Computed values

When a sheet of BiSb3Se3Te3 is calculated with LDA (remark: doubtful), the electron affinity is 4.84 eV.
We ran PBE0@PBE on a 2D slab of ordered HfSe$_{1.5}$S$_{0.5}$ (uniaxially strained by +0.8% along a shortest lattice vector) and found that its electron affinity is 4.39 eV.
When a 2D slab of ordered GaSe$_{0.5}$S$_{0.5}$ (under an in-plane biaxial strain of -2%) is calculated with r²SCAN (remark: doubtful), the electron affinity is 3.64 eV.
When a 2D slab of InGaSe$_3$ (uniaxial ΔL/L$_0$ = -1% along the in-plane direction orthogonal to a shortest lattice vector) is calculated with PBE (remark: doubtful), the electron affinity is 5.75 eV.
When a 2D slab of GeSSe is calculated with HSE06@PBE (remark: doubtful), the electron affinity is 5.39 eV.
When a 2D slab of SnBiSbTe$_4$ is calculated with PBE, the electron affinity is 4.39 eV.
When a 2D slab of arsenic tritelluride (under an in-plane biaxial strain of +4.8%) is calculated with PBE, the electron affinity is 4.75 eV.
We ran PBEsol on a 2D slab of SiPH$_6$F (remark: doubtful) and found that its electron affinity is 2.36 eV.
We ran PBEsol on a 2D slab of In$_3$GaTe$_2$Se$_2$ (uniaxial strain of +2% in the sheet plane, transverse to the shortest primitive vector, no Poisson relaxation) and found that its electron affinity is 4.42 eV.
When a 2D slab of stannous oxide is calculated with PBEsol, the electron affinity is 2.52 eV.
When a 2D slab of Ba$_3$SnO$_4$ is calculated with PBEsol (remark: doubtful), the electron affinity is 2.93 eV.
When a 2D slab of WSSe is calculated with PBE (remark: doubtful), the electron affinity is 3.36 eV.
When a sheet of SnPtSe4 (-2% biaxial strain in its plane) is calculated with PBEsol, the electron affinity is 4.62 eV.
When a 2D slab of HfZrSn$_2$Se$_8$ (same cell size and shape as HfZrSn$_2$S$_8$) is calculated with HSE06, the electron affinity is 4.91 eV.
We ran rVV10 on a sheet of In3AlGa2Se6 (remark: doubtful) and found that its electron affinity is 4.80 eV.
When a sheet of PtS2 is calculated with HSE06, the electron affinity is 4.33 eV.
When a sheet of SnGeBi4Te8 (+2% uniaxial strain in its plane, at right angles to a shortest lattice vector, other dimensions held) is calculated with HSEsol (remark: doubtful), the electron affinity is 5.12 eV.
When a 2D slab of ordered InSe$_{0.5}$S$_{0.5}$ (under an in-plane biaxial strain of -1.2%) is calculated with PBEsol (remark: doubtful), the electron affinity is 4.41 eV.
We ran PBEsol on a 2D slab of Bi$_2$InSbTe$_6$ (remark: doubtful) and found that its electron affinity is 4.80 eV.
We ran PBEsol on a 2D slab of TiSSe (same cell size and shape as ZrSSe) and found that its electron affinity is 5.48 eV.
We ran PBEsol on a sheet of HfSSe and found that its electron affinity is 5.03 eV.
When a 2D slab of WTeSe (same cell size and shape as WTeS) is calculated with PBEsol, the electron affinity is 3.50 eV.
When a 2D slab of ordered GeSe$_{1.5}$S$_{0.5}$ (same cell size and shape as Sn$_2$Se$_3$S) is calculated with PW91, the electron affinity is 6.17 eV.
When a 2D slab of In$_5$GaSe$_6$ is calculated with r²SCAN (remark: doubtful), the electron affinity is 4.21 eV.
We ran PBEsol on a 2D slab of gallium(II) sulfide and found that its electron affinity is 3.80 eV.
When a 2D slab of BiSb$_3$S$_6$ is calculated with LAK (remark: doubtful), the electron affinity is 4.90 eV.
We ran r2SCAN+D3(BJ) on a 2D slab of Ga$_6$TeSe$_2$S$_3$ (uniaxially strained by +1.6% along a shortest lattice vector) (remark: doubtful) and found that its electron affinity is 4.06 eV.
We ran LDA on a sheet of MgO and found that its electron affinity is 1.87 eV.
We ran WC on a 2D slab of InSbSeTe$_2$ (remark: doubtful) and found that its electron affinity is 4.87 eV.
When a 2D slab of GeSb$_2$Se$_4$ is calculated with PBEsol (remark: doubtful), the electron affinity is 4.78 eV.
When a sheet of Al2TeSe (+2% biaxial strain in its plane) is calculated with PBE0@PBE (remark: doubtful), the electron affinity is 3.17 eV.
When a sheet of As (-1% biaxial strain in its plane) is calculated with PBE+D3, the electron affinity is 3.56 eV.